Computed values

According to r2SCAN+U, Rb2NpCl8 (C2/m, No. 12) has a net magnetization of 0.27 μ_B/atom.
At the r2SCAN level, PuZnPN (R-3m, No. 166) shows a net magnetization of 1.00 μ_B/atom.
According to r2SCAN, Cr3SnN (P-4m2) has a net magnetization of 0.00 μ_B/atom.
At the r2SCAN+U level, Y2FeSbO7 (Imma, No. 74) shows a net magnetization of 0.00 μ_B/atom.
At the r2SCAN+rVV10 level, CsAuPaTe3 (Cmcm, No. 63) shows a net magnetization of 0.00 μ_B/atom.
According to r2SCAN, MnZr3S6 (Cmc21, No. 36) has a net magnetization of 0.33 μ_B/atom.
According to r2SCAN, CsIrF6 (R-3, No. 148) has a net magnetization of 0.00 μ_B/atom.
According to r2SCAN+rVV10, Fr2CoMnS4 (Fddd, No. 70) has a net magnetization of 0.00 μ_B/atom.
According to r2SCAN+U, Co2VO3(PO4) (Cm, No. 8) has a net magnetization of 0.55 μ_B/atom.
At the r2SCAN+U level, GaV2O6 (Cm, No. 8) shows a net magnetization of 0.11 μ_B/atom.
At the r2SCAN+U level, Fe3O2F2 (Pmma) shows a net magnetization of 0.00 μ_B/atom.
At the r2SCAN+U level, Cu3SnF8 (C222, No. 21) shows a net magnetization of 0.08 μ_B/atom.
At the r2SCAN level, Ti4FeRu3 (Pmmm, No. 47) shows a net magnetization of 0.00 μ_B/atom.
According to r2SCAN+U+rVV10, Cs3W2NCl10 (I4/mmm, No. 139) has a net magnetization of 0.00 μ_B/atom.
At the r2SCAN+U level, Li2CoF4 (C2/m, No. 12) shows a net magnetization of 0.00 μ_B/atom.
At the r2SCAN level, Ba2CuMoO6 (C2/m, No. 12) shows a net magnetization of 0.00 μ_B/atom.
According to r2SCAN, HfNi6Ga6 (Immm) has a net magnetization of 0.09 μ_B/atom.
At the r2SCAN+U level, Ba3Fe(BO3)3 (R-3) shows a net magnetization of 0.00 μ_B/atom.
According to r2SCAN, La3BiCu2O8 (P4mm) has a net magnetization of 0.00 μ_B/atom.
According to r2SCAN+rVV10, PaHI2 (R3m, No. 160) has a net magnetization of 0.50 μ_B/atom.
According to r2SCAN+rVV10, K3CeU3Te8 (R-3m, No. 166) has a net magnetization of 0.60 μ_B/atom.
According to r2SCAN+rVV10, LiNpBr6 (R-3, No. 148) has a net magnetization of 0.00 μ_B/atom.
According to r2SCAN, Cs4AmO6 (R-3c) has a net magnetization of 0.09 μ_B/atom.
According to r2SCAN, Fe6AlGe (Cmmm, No. 65) has a net magnetization of 1.85 μ_B/atom.